r2SCAN+rVV10 run on rhombohedral UH2Cl2 (space group R-3m) finished: magnitude of the spin contribution to the uranium magnetic moment in the presence of SOC = 1.49 μB, net spin moment μ_S from a spin-orbit calculation = 1.91 μB per formula unit
r2SCAN+rVV10 run on trigonal LuCoI (space group P-3m1) finished: magnitude of the spin contribution to the cobalt magnetic moment in the presence of SOC = 1.58 μB, net spin moment μ_S from a spin-orbit calculation = 1.12 μB per formula unit